LAK on r2SCAN geometries gives an O atom (bonded to 1 In and 2 Zn; 2.85 Å from the defect) at interstitial H (charge +1; as a hydroxyl; nearest metals In at 2.8 Å, Zn at 2.9 Å, In at 3.0 Å, Zn at 3.0 Å and In at 3.1 Å) in underdense amorphous InGaZnO4 of density 5.24 g/cm³ (remark: such values missed their lab check; a learned potential made the glass; includes a lasting rearrangement of the glass) a ¹⁷O QCC (C_Q) of 4.75 MHz.

rev-vdW-DF2//r2SCAN+rVV10 gives the reaction [C2H3O2]* + Ru(EtCp)(NC4H4) → EtCp* + [C2H3O2]Ru(NC4H4) (Ru(EtCp)(NC4H4) = (ethylcyclopentadienyl)(pyrrolyl)ruthenium) at a full inhibitor layer of acetic acid (bound by AcOH + OH* → C2H3O2* + H2O; 0.7 per nm²) on methylated a-SiO2 slab modeling SiOCH, bearing 2.8 Si-CH3 groups and 1.4 OH groups per nm² (supercell area of 1.45 nm²) (remark: not checked against measurements; one patch of a glass that a learned potential made; the slab may have a lower form) an energy of the separated products relative to the separated reactants of 2.73 eV.